{"formula": "gas-phase EI fragmentation pathway HfCl₃(NiPr₂) + e⁻ → [HfCl₃]⁺ + NiPr₂ + 2e⁻", "xc": "ωB97M-V//ωB97X-D3(BJ)", "remark": "not checked against measurements", "thermodynamic threshold (T = 0 K) [eV]": 12.11}
{"formula": "gas-phase negative ion formation via e⁻ + CoBr(CO) → Co(CO) + Br⁻", "xc": "CCSD(T)//ωB97X-D3(BJ)", "remark": "not checked against measurements", "thermodynamic threshold (T = 0 K) [eV]": 0.81}
{"formula": "gas-phase dissociative ionization e⁻ + GeH2(OMe)2 → GeH(OMe)2 + H⁺ + 2 e⁻", "xc": "B2GP-PLYP-D3(BJ)//ωB97X-D3(BJ)", "remark": "not checked against measurements", "thermodynamic threshold (T = 0 K) [eV]": 17.02}
{"formula": "gas-phase electron-impact dissociative ionization e + C₄H₂ → C₂H⁺ + C₂H + 2e", "case": "parent molecule: butadiyne", "xc": "r²SCAN-D4//ωB97X-D3(BJ)", "thermodynamic threshold (T = 0 K) [eV]": 18.32}